Simulation summary

When a titanium dopant on a hafnium site (TiHf) in baddeleyite-type hafnium oxide (spin state with total moment 0 μB for defect charge 0 and 1 μB for defect charge -1) is calculated with DD-r²SCAN (remark: such values missed their lab check), the full width at half maximum of the emission band at 0 K for electron capture at charge 0 is 0.61 eV.
We ran DD-r²SCAN on a sulfur dopant on a nitrogen site (SN) in beta-silicon nitride (N site in a shell of 3 Si, mean radius 1.74 Å, charge states -2 and -3 with net moments of 1 μB and 0 μB respectively, the -3 state being metastable) (remark: it has rearranged away from the named sites; one charge is never the lowest (negative U); such values missed their lab check) and found that its full width at half maximum of the emission band at 0 K for electron capture at charge -2 is 0.51 eV and its emission bandwidth at 0 K for hole capture by a center of charge -3 is 0.57 eV.
We ran r2SCAN meta-GGA on a beryllium dopant on a carbon site (BeC) in 4H-silicon carbide (at the k site of the C sublattice, magnetization 0 μB (charge state +2) and 1 μB (charge state +1), metastable geometry in charge state +1) (remark: it has rearranged away from the named sites; one charge is never the lowest (negative U); such values missed their lab check) and found that its full width at half maximum of the emission band at 0 K for electron capture at charge +2 is 0.36 eV and its emission bandwidth at 0 K for hole capture by a center of charge +1 is 0.37 eV.
We ran DD-r²SCAN on a substitutional chlorine atom (ClSi) in diamond cubic silicon (spin state with total moment 0 μB for defect charge +1 and 1 μB for defect charge 0) (remark: the spin is unsure; may be a broken-symmetry spin state; such values missed their lab check) and found that its full width at half maximum of the emission band at 0 K for electron capture at charge +1 is 0.03 eV and its emission bandwidth at 0 K for hole capture by a center of charge 0 is 0.08 eV.